Formula, Symmetry, Case, observed, Method, Remark, Result
"film of Si(100) [Fd3̄m] on Ge(100) [Fd3̄m], fit 2", -, -, -, r²SCAN+rVV10, -, shortest distance across 2.42 Å; interface dipole 0.308 eV
film of Cu₂GeTe₃(121) [Imm2] on YScO₃(110) [Pnma], -, -, -, r²SCAN+rVV10, this method failed a lab check: work of separation, work of separation 0.841 J/m²
Mo(100) [Im3̄m] deposited on Na₃OCl(100) [Pm3̄m], -, -, -, r²SCAN+rVV10 with HSE06 band edges, this method failed a lab check: a barrier's change between two metals on one substrate, electron barrier -0.0221 eV; hole barrier 3.68 eV
"Fm-3m Pt(111) on P6/mmm ZrB2(0001), fit 2", -, -, -, r²SCAN+rVV10, -, work of separation 6.14 J/m²; shortest distance across 2.58 Å; contact potential 1.15 eV
interface between Rh(111) and X1 oxyorthosilicate-type La₂SiO₅(1̄01), -, -, -, r²SCAN+rVV10, -, spacing 2.00 Å
Ia-3 Ho2O3(110) on I-43d Bi4Ge3O12(110), -, -, -, r²SCAN+rVV10, -, work of separation 1.77 J/m²; shortest distance across 1.81 Å; interface dipole -0.918 eV
"Im-3m Ta(110) on Fm-3m RbF(100), fit 2", -, -, -, r²SCAN+rVV10, this method failed a lab check: work of separation, work of separation 0.424 J/m²
"film of Sn(110) [I4₁/amd] on PtTe(0001) [R3̄m], fit 2", -, -, -, r²SCAN+rVV10, -, work of separation 0.579 J/m²; shortest distance across 3.05 Å; contact potential -0.311 eV
film of Bi₄Se₃(0001) [R3̄m] on XeF₃(101̄) [P2₁/c], -, -, -, r²SCAN+rVV10, -, shortest distance across 2.15 Å; interface dipole -0.825 eV
I-42d MgSiAs2(100) on P63cm GdInO3(11-20), -, -, -, r²SCAN+rVV10, -, work of separation 1.28 J/m²; shortest distance across 1.63 Å; interface dipole 1.23 eV
vertical MoSeTe/PtSeS heterostructure of monolayers, -, -, -, r²SCAN+rVV10, -, binding energy 16.4 meV/Å²; spacing 3.60 Å; interface dipole -0.278 eV
CdTe(110) [F4̄3m]/Sr₄As₂O(001) [I4/mmm], -, -, -, r²SCAN+rVV10 with HSE06 band edges, -, valence offset (film less substrate) -0.380 eV; conduction offset (film less substrate) -0.837 eV
ZnS(110) [F4̄3m]/LiRhO₂(0001) [R3̄m], -, -, -, r²SCAN+rVV10 with HSE06 band edges, -, valence offset (film less substrate) -2.04 eV; conduction offset (film less substrate) -2.02 eV
"K₃As(101̄0) [P6₃/mmc]/Cu₂O(111) [Pn3̄m], fit 2", -, -, -, r²SCAN+rVV10 with HSE06 band edges, -, valence offset (film less substrate) -0.372 eV; conduction offset (film less substrate) -1.60 eV
film of Ta(110) [Im3̄m] on La₂BiO₂(103) [I4/mmm], -, -, -, r²SCAN+rVV10, -, work of separation 2.14 J/m²; shortest distance across 2.00 Å; contact potential 1.48 eV
"La₂O₃(0001) [P3̄m1]/TlInSe₂(100) [I4/mcm], fit 2", -, -, -, r²SCAN+rVV10 with HSE06 band edges, -, valence offset (film less substrate) -1.61 eV; conduction offset (film less substrate) 2.72 eV
"film of AlInN₂(010) [Pmc2₁] [wurtzite (10-10)] on InN(112̄0) [P6₃mc], fit 2", -, -, -, r²SCAN+rVV10, -, work of separation 1.74 J/m²; shortest distance across 1.56 Å; interface dipole -0.325 eV
NaPd₄Zn₈, I4/mmm, (111)-oriented surface, -, r2SCAN, -, surface energy 1.09 J/m²
In0.5Ga0.5P/In0.6875Al0.1875Ga0.125As0.4375P0.5625 on GaAs(001), -, -, -, HSE06 + SOC, -, electron barrier from the first layer into the second -0.229 eV; hole barrier from the first layer into the second -0.278 eV; computed first layer's gap 1.94 eV; computed second layer's gap 1.43 eV
"Fm-3m Pt(100) on Fm-3m ZrB12(100), fit 4", -, -, -, r²SCAN+rVV10, -, work of separation 4.63 J/m²; shortest distance across 2.07 Å; contact potential 1.80 eV
film of TaN(101̄0) [P6̄2m] on TeO₂(110) [P4₁2₁2], -, -, -, r²SCAN+rVV10, this method failed a lab check: work of separation, work of separation 3.20 J/m²
"film of ZrNi₃(0001) [P6₃/mmc] on CdTe(111)B [F4̄3m], fit 2", -, -, -, r²SCAN+rVV10, this method failed a lab check: work of separation, work of separation 1.98 J/m²
"P6/mmm YSi2(10-10) on P63/mmc BaAgSb(0001), fit 2", -, -, -, r²SCAN+rVV10, this method failed a lab check: work of separation, work of separation 0.685 J/m²
Ca₂Pb₃O₈, R3̄m, -, -, a fit to the RPA's screening (on r²SCAN's bands), -, inverse range of the screening 1.32 Å⁻¹
"Fm-3m KH(110) on Fd-3m Ge(110), fit 3", -, -, -, r²SCAN+rVV10, -, work of separation 1.30 J/m²; shortest distance across 1.62 Å; interface dipole -4.22 eV
film of Au(111) [Fm3̄m] on TlAgTe(001) [Pnma], -, -, -, r²SCAN+rVV10, -, shortest distance across 2.83 Å; interface dipole 1.23 eV
"film of Cu(111) [Fm3̄m] on Cs₂PtC₂(101̄0) [P3̄m1], fit 2", -, -, -, r²SCAN+rVV10, this method failed a lab check: work of separation, work of separation 0.493 J/m²
"Im-3m Na(111) on P63/mmc Hf3Al3C5(0001), fit 2", -, -, -, r²SCAN+rVV10, -, work of separation 1.11 J/m²; shortest distance across 3.01 Å; contact potential -0.645 eV
CaWO4, I41/a, -, "bulk modulus = 77.28 GPa (tetragonal, 295 K, adiabatic, Hill average of single-crystal elastic constants)", r2SCAN, -, bulk modulus 84 GPa
film of Co₂AlSi₂(112̄0) [P3̄m1] on ZnGeP₂(110) [I4̄2d], -, -, -, r²SCAN+rVV10, -, shortest distance across 2.24 Å; interface dipole 0.133 eV
PtS(112) [P4₂/mmc]/KNO₃(112̄0) [R3m], -, -, -, r²SCAN+rVV10 with HSE06 band edges, -, valence offset (film less substrate) 3.43 eV; conduction offset (film less substrate) -0.0533 eV
MgGeAs₂(110) [I4̄2d]/Li₂S(111) [Fm3̄m], -, -, -, r²SCAN+rVV10 with HSE06 band edges, -, valence offset (film less substrate) 0.666 eV; conduction offset (film less substrate) -2.15 eV